{"formula": "(100) CsNa2TaS4 surface", "sg": "I-42m", "case": "7.2-Å-thick slab", "xc": "DFT (PBEsol)", "surface energy γ [J m-2]": 0.20}
{"formula": "(110) MoIr3Al2 surface", "sg": "P4/mmm", "case": "4.1-Å-thick slab", "xc": "HSE06 hybrid DFT", "remark": "doubtful: it includes the strain energy of another functional's geometry", "surface energy γ [J m-2]": 2.81}
{"formula": "(010) marcasite-type osmium ditelluride surface", "case": "16.0-Å-thick slab", "xc": "r2SCAN meta-GGA", "surface energy γ [J m-2]": 1.15}
{"formula": "(001) RhCo surface", "sg": "P2/m", "case": "6.3-Å-thick slab", "xc": "PET-OMat-S (machine-learned potential)", "surface energy γ [J m-2]": 1.89}
{"formula": "(11-20) Hf4InC2As surface", "sg": "P-6m2", "case": "5.0-Å-thick slab", "xc": "PET-MAD-S 1.6 (machine-learned potential)", "surface energy γ [J m-2]": 2.30}
{"formula": "(010) Li2TlCl3 surface", "sg": "Immm", "case": "7.7-Å-thick slab", "xc": "r2SCAN meta-GGA", "surface energy γ [J m-2]": 0.17}
{"formula": "(100) AuAg2In surface", "sg": "I-4m2", "case": "8.3-Å-thick slab", "xc": "DFT (PBEsol)", "surface energy γ [J m-2]": 1.00}
{"formula": "(010) yttrium orthoniobate surface", "sg": "P2/c", "case": "16.2-Å-thick slab", "xc": "HSE06 hybrid DFT", "surface energy γ [J m-2]": 1.34}
{"formula": "(11-20) Sc4InBiN2 surface", "sg": "P-6m2", "case": "6.6-Å-thick slab", "xc": "DFT-LDA", "remark": "doubtful: it includes the strain energy of another functional's geometry", "surface energy γ [J m-2]": 1.49}
{"formula": "(110) zircon-type holmium vanadate surface", "case": "10.0-Å-thick slab", "xc": "PET-OMat-S+D3(BJ) (machine-learned potential)", "surface energy γ [J m-2]": 1.00}
{"formula": "(100) SrPtGa3 surface", "sg": "Cmcm", "case": "12.6-Å-thick slab", "xc": "GAM", "remark": "doubtful: it includes the strain energy of another functional's geometry", "surface energy γ [J m-2]": 0.79}
{"formula": "(11-20) ordered Cd0.8Zn0.2S surface", "sg": "R3m", "case": "4.0-Å-thick slab", "xc": "PET-OMat-S+D3(BJ) (machine-learned potential)", "surface energy γ [J m-2]": 0.47}
{"formula": "(10-10) CaNi2Ga surface", "sg": "P6_3/mmc", "case": "3.5-Å-thick slab", "xc": "HSE06 hybrid DFT", "remark": "doubtful: it includes the strain energy of another functional's geometry", "surface energy γ [J m-2]": 1.53}
{"formula": "(11-20) HgAs2 surface", "sg": "P-3m1", "case": "11.1-Å-thick slab", "xc": "optB88-vdW", "remark": "doubtful: it includes the strain energy of another functional's geometry", "surface energy γ [J m-2]": 0.53}
{"formula": "(101) TaRu3Ge2 surface", "sg": "P4/mmm", "case": "11.4-Å-thick slab", "xc": "r2SCAN+SOC", "surface energy γ [J m-2]": 1.91}
{"formula": "(110) ordered Cs0.2Rb0.8Br surface", "sg": "I4/mmm", "case": "13.9-Å-thick slab", "xc": "DFT (PBEsol)", "surface energy γ [J m-2]": 0.09}